{"compound": "KLiTa2O6", "space_group": "R32", "system": "at 8 GPa", "method": "GGA-PBEsol", "volume strain εV [%]": -5.200}